Simulation summary

BiSbSeTe$_{2}$ (Pm, no. 6), atomically thin sheet, 1L / PET-MAD-S 1.6+D3(BJ) (machine-learned potential) / cleaving energy: 0.34 J/m^2